{"compound": "ZrTi2SiO8", "space_group": "Cmmm", "method": "DFT-PBEsol", "remark": "without LO-TO splitting", "highest optical phonon frequency at Γ [cm⁻¹]": 817}
{"compound": "NbWMo₂", "space_group": "#123", "method": "DFT-PBEsol", "remark": "without LO-TO splitting", "highest optical phonon frequency at Γ [cm⁻¹]": 273}
{"compound": "Mo₃Bi", "space_group": "#223", "method": "DFT-PBEsol", "remark": "without LO-TO splitting", "highest optical phonon frequency at Γ [cm⁻¹]": 212}
{"compound": "Au₂ZnSnS₃Se", "space_group": "#1", "method": "PET-MAD-S 1.6 (machine-learned potential)", "remark": "without LO-TO splitting", "highest optical phonon frequency at Γ [cm⁻¹]": 331}
{"compound": "strontium metasilicate (SrSiO₃)", "space_group": "#19", "method": "SevenNet-0+D3(BJ) (machine-learned potential)", "remark": "without LO-TO splitting", "highest optical phonon frequency at Γ [cm⁻¹]": 1017}
{"compound": "sodium bisulfide (NaHS)", "space_group": "#11", "method": "PET-OMat-S (machine-learned potential)", "remark": "without LO-TO splitting", "highest optical phonon frequency at Γ [cm⁻¹]": 2559}
{"compound": "MgIn₂HfO₆", "space_group": "#146", "system": "-3% uniaxial strain along [11-20]", "method": "DFT-PBEsol", "remark": "without LO-TO splitting", "highest optical phonon frequency at Γ [cm⁻¹]": 664}
{"compound": "Ti₂VSi₃", "space_group": "#38", "system": "at 4 GPa", "method": "DFT-PBEsol", "remark": "without LO-TO splitting", "highest optical phonon frequency at Γ [cm⁻¹]": 425}